Simulation summary

Sc4AlCu3 in Im-3m
functional: PBE
N(E) within ~0.4 eV of E_F: 0.826 states/eV per atom
ΔH_mix relative to ScCu (Pm-3m) and ScAl (Pm-3m): 17.87 meV atom⁻¹